| Compound | Symmetry | System | Theory | Remark | Result |
|---|---|---|---|---|---|
| IrAl | Pm3̄m, cubic | freestanding 2.96 nm thick membrane with (110) surface orientation, made, number of atomic layers N = 14 | PBEsol + non-self-consistent spin-orbit coupling on rescaled r2SCAN geometries | - | density of states at the Fermi level 0.215 states/(eV atom) |
| rhodium | Fm3̄m, cubic | freestanding 1.21 nm thick membrane with (110) surface orientation, made, 9 atomic layers thick, top surface covered by an ordered oxygen overlayer at 9.8 atoms nm⁻² | r2SCAN | magnetic here, unlike the bulk, perhaps spuriously; functionals differ widely on its moments; another spin state competes | density of states at the Fermi level (per atom of the conductor) 1.38 states/(eV atom) |